{"compound": "tetragonal ordered KI0.25Cl0.25Br0.5", "space_group": "I-4", "method": "DFT-r2SCAN", "average volume per atom [A^3/atom]": 50.8}
{"compound": "TiV2Ru", "space_group": "F-43m", "system": "at 3 GPa", "method": "HISS", "remark": "without LO-TO splitting", "highest-frequency Γ mode without LO–TO splitting [cm⁻¹]": 315}
{"compound": "tetragonal Nb2MoRu4Ag", "space_group": "P4/mmm", "method": "MACE-MPA-0 (machine-learned potential)", "lowest optical phonon frequency at Γ (imaginary shown as negative) [cm⁻¹]": 85.39}
{"compound": "orthorhombic MgZnGeO4", "space_group": "Imma", "method": "DFT (LDA)", "calculated electronic band gap [eV]": 2.37}